compound & space group & case & theory & 300 K Seebeck coefficient when doped to 1e+18 carriers per cubic centimeter [uV/K] & 300 K Seebeck coefficient when doped to 1e+19 carriers per cubic centimeter [uV/K] & 300 K Seebeck coefficient when doped to 1e+20 carriers per cubic centimeter [uV/K] \\
\hline
Ag$_2$CaS$_2$ & P$\bar{3}$m1 & electron transport & HSE06 + SOC & -299 & -126 & -34 \\
YAsS & Pnma & holes & HSE06 + SOC & -36 & 118 & 15 \\